When the etch step (*Ge)2SiCl2 + H(g) → (*Ge)SiHCl2 + *Ge• (H• breaking the Si-Ge back bond, from the Si side; once the site has reacted with 1 Cl2) on Si0.5Ge0.5(100)-(2×1), with one Cl on each dimer atom (at a site with one Si that starts bonded to Cl at 2.03, Cl at 2.09, Ge at 2.37 and Ge at 2.43 Å, whose 2.43 Å bond breaks, 1.22 nm² cell) is calculated with r2SCAN+rVV10 (remark: includes the strain of a crowded layer; one random arrangement of the alloy), the zero-point correction to the adsorption energy before reaction is 0.03 eV and the zero-point correction to the reaction energy (from the separated reactants to the product) is 0.21 eV.
When Au on Si's site next to Ge on Si's site in diamond cubic Si in Fd-3m (charge 0, spin 3/2, about C3v symmetry, nucleus: Si with 4 Si at 2.35 to 2.36 Å, 6.02 Å from the atom with the most spin, mean of 3 alike) is calculated with hybrid DFT (HSE06) (remark: the ground state is unsure), the net spin on the atom (in its Voronoi cell) is 0.033 electrons, the net s spin on the atom (in its PAW sphere) is 0.002 electrons, the net p spin on the atom (in its PAW sphere) is 0.013 electrons and the net d spin on the atom (in its PAW sphere) is 0.001 electrons.
We ran ωB97X-D3(BJ) on the reactant complex of the gas-phase protolysis Ru(Me-amd)2(CO)2 + CH3CH(CH3)OH → Ru(CH3CH(CH3)O)(Me-amd)(CO)2 + HMe-amd (singlet; HMe-amd: N,N'-dimethylacetamidine, Me-amd: N,N'-dimethylacetamidinate) and found that its Ru-N distance (bond that the reaction breaks) is 2.09 Å, its Ru-N Mayer bond order (bond that the reaction breaks) is 0.92, its H-O distance (bond that the reaction breaks) is 0.97 Å, its H-O Mayer bond order (bond that the reaction breaks) is 0.91, its Ru-O distance (bond that the reaction forms) is 4.16 Å and its Ru-O Mayer bond order (bond that the reaction forms) is 0.00.
When the reaction Rh(MeCp)(chd)* → Rh(cyclo[CH2CHCHCHCHCH])(MeCp)* + H* on Rh(100) (chd: 1,3-cyclohexadiene) is calculated with r2SCAN+rVV10//rev-vdW-DF2 (remark: the same calculation in rev-vdW-DF2 missed its lab check; a lower path, on which other bonds change too, may exist), the energy of the transition state relative to the gas-phase reactant is -1.33 eV.
We ran r2SCAN-D4/SMD//B3LYP-D4 with 12 explicit outer waters on the reaction [In(H₂O)₆]³⁺ + CN⁻ ⇌ [In(CN)(H₂O)₅]²⁺ + H₂O in aqueous solution (ligand, in any protonation state: cyanide) (remark: the same calculation in ωB97M-V/SMD missed its lab check; the method's mean absolute error on like measurements is 2.9 log units) and found that its log10 of the binding constant at 25 °C is 8.3.
We ran hybrid DFT (HSE06) on Al-site Ir (Ir(Al)) in Al7 B1 N8 in #8 (ordered-alloy cell, site 4b, N coordination number 4, mean interatomic distance to these N atoms 1.90 Å) and found that its zero phonon line (hole capture at charge -1) is 2.75 eV, its relaxation energy (hole capture at charge -1) is 0.97 eV, its mean phonon energy (hole capture at charge -1) is 65 meV, its lower bound on the Huang Rhys factor (hole capture at charge -1) is 14.8, its classical barrier to nonradiative capture (hole capture at charge -1) is 0.82 eV and its emission peak if radiative (hole capture at charge -1) is 1.78 eV.
When C on N's site next to Ga on Al's site in wurtzite AlN in P63mc (charge +1, spin 1, about C1 symmetry, nucleus: N with 3 Al at 1.89 to 1.90 Å and 1 Ga at 1.94 Å, 3.11 Å from the atom with the most spin) is calculated with hybrid DFT (HSE06), the net p spin on the atom (in its PAW sphere) is 0.057 electrons.
When the elementary step SiH₃Cl* → SiH₃* + Cl* on the Ni/Si-terminated NiSi(111) surface precovered by 0.6 iPr-dad nm⁻² (1.54 nm² cell, iPr-dad: 1,4-diisopropyl-1,4-diazabutadiene) is calculated with harmonic transition-state theory on r2SCAN+rVV10//rev-vdW-DF2 (remark: the same calculation in rev-vdW-DF2 missed its lab check on clean surfaces' barriers; the saddle is mainly another motion than the bond's breaking; further bonds break past the saddle), the log10 of the backward rate constant in s⁻¹ (300 °C, per site at unit coverages) is -3.2 and the log10 of the reaction probability per collision from the gas (300 °C, if the layer doesn't block it) is -1.4.
When the reaction Co(acac)3* → Co(CH3C(O)CHC(CH2)O)(acac)2* + H* on Si-terminated CoSi2(111) precovered with 16.1 Si per nm² (1.49 nm² cell, acac: acetylacetonate) is calculated with rev-vdW-DF2, the C-H distance in the transition state (breaking bond) is 1.27 Å, the magnitude of the transition state's imaginary frequency (rigid slab) is 339 cm-1, the net Bader charge on the adsorbate in the transition state is -2.15 e and the zero-point correction to the forward barrier is -0.16 eV.
We ran r2SCAN+rVV10 on the band of the scissor of NH2 bonded to Hf and Si (mixed with the scissor of NH2 bonded to Si; one mode per cell) at the reacting site after the step N-H* + Hf(NMe2)4 → N-Hf(NMe2)3* + HNMe2 on (101̄0) surface of β-Si₃N₄ bearing 4.5 NH₂ and 4.5 NH per square nanometer (cell covering 1.3 square nanometres) (remark: the product may have lower forms) and found that its share of the named motion in the band is 75 %.
When a pair made of Hf-site Ta and O-site N (Ta(Hf)–N(O)) in ordered Hf₀.₅Zr₀.₅O₂ in #7 (polar orthorhombic phase, Hf and Zr in alternate (001) planes, charge -1, spin 1/2, on the O site with 2 Hf and 2 Zr at a mean 2.19 Å, about C1 symmetry, nucleus: N with 1 Ta at 2.03 Å, 2 Zr at 2.09 to 2.19 Å and 1 Hf at 2.21 Å, part of the defect, 2.03 Å from the atom with the most spin) is calculated with hybrid DFT (HSE06), the principal ¹⁴N hyperfine value (smallest in size) is -0.15 MHz, the principal ¹⁴N hyperfine value (middle in size) is -2.90 MHz, the principal ¹⁴N hyperfine value (largest in size) is -3.85 MHz and the core-polarization part of the isotropic ¹⁴N hyperfine coupling is 0.10 MHz.
We ran HSE06 on r2SCAN geometries on BP (space group F-43m) doped with Ge to 2.7×10²¹ cm⁻³ (6.25% substitution of B) (periodically repeated neutral dopants, lattice constants fixed at the undoped r2SCAN values, no SOC) (remark: not checked against measurements) and found that its Fermi level above the conduction band edge (undoped host with as many electrons in jellium) is 0.486 eV.
We ran DFT (r2SCAN) on a Ga atom (bonded to 4 O; 3.77 Å from the defect) at an O vacancy (charge +2; the missing O was bonded to 2 Ga; nearest metals Ga at 2.5 Å, Ga at 2.9 Å, Ga at 3.2 Å, Ga at 3.4 Å and Ga at 3.6 Å) in amorphous Ga2O3 (remark: not checked against measurements; a learned potential made the glass; includes a lasting rearrangement of the glass; without the cell's charged background, about 0.2 eV higher per unit of positive charge; with the core hole its sign may differ) and found that its initial-state Ga 1s binding-energy shift (relative to its element's mean in the defect-free film) is 0.10 eV and its initial-state Ga 1s binding-energy shift (relative to the same atom without the defect) is 0.12 eV.
We ran r2SCAN with a full core hole on an O atom (of a hydroxyl; neighbours Zn at 2.09 Å (which has 4 O), In at 2.16 Å (6 O), In at 2.32 Å (5 O); H at 0.995 Å; 1.0 Å from the defect) at interstitial H (charge +1; as a hydroxyl; nearest metals Zn at 2.5 Å, Zn at 2.5 Å, In at 2.7 Å, In at 2.7 Å and In at 2.7 Å) in In-Ga-Zn oxide (amorphous, 1:1:2 metal atomic ratio) (spectral broadening 1 eV, measured ZnO peak used as the energy calibration standard) (remark: such values missed their lab check; a learned potential made the glass; includes a lasting rearrangement of the glass) and found that its onset of the O K-edge absorption (where the cross-section reaches 0.25 Mb) is 533.25 eV, its centroid of the O K-edge absorption (over 528 to 548 eV) is 539.17 eV and its peak energy of the O K-edge absorption (the only peak) is 538.4 eV.
When chlorotrimethylsilane on the bare ZrN(100) surface (intact molecule, surface coverage 0.73 nm^-2) is calculated with vdW-DF2 (remark: the same calculation in r2SCAN+rVV10 missed its lab check; at best metastable, as a reacted form is lower in r2SCAN+rVV10), the adsorption energy (negative if bound) is -0.60 eV.
When an ordered monolayer of the phosphonic acid C10H6F17O3P (R-PO(OH)2 → RPO3* + H2, R = 1H,1H,2H,2H-perfluorodecyl) on Co(0001) (clean surface) (surface density 3.17 molecules per nm², 1 in each cell) is calculated with optB88-vdW on rev-vdW-DF2 geometries (remark: not checked against measurements; noisy by about 0.05 eV), the work function of the uncoated surface is 5.24 eV.